DFT results

At the r2SCAN meta-GGA level, delafossite CoO2Pd (R-3m, rhombohedral) (under 10 GPa pressure) shows a volume of 9.8 Å³/atom.
According to r2SCAN meta-GGA, AsO6PbV (P312, trigonal) (remark: doubtful) has a mean electron effective mass of 1.39 m_e.
According to DFT (PBEsol), ordered Rb0.8K0.2H (R-3m, rhombohedral) has a volume of 25.2 Å³/atom.
At the DFT-LDA level, AlSnY (P-6m2, hexagonal) shows a volume of 22.6 Å³/atom.
At the GFN1-xTB (tight binding) level, ordered ZrS0.25Se1.75 (P3m1, trigonal) (remark: doubtful: it relaxed to a cell whose proportions differ from the given one's by over 8%) shows a calculated band gap of 0.05 eV.
At the PET-OMat-S (machine-learned potential) level, D03 AlCu3 (remark: without LO-TO splitting) shows a highest zone-center phonon frequency of 285 cm-1.
At the r2SCAN meta-GGA level, ordered C2Ge1.5Si1.5 (Imm2, orthorhombic) shows a density of states within about 0.2 eV of the Fermi level of 0.095 states/eV per atom.
According to GW (G₀W₀@PBE), AlO4V (F-43m, cubic) (under 6 GPa pressure) has a calculated smallest direct gap of 7.019 eV.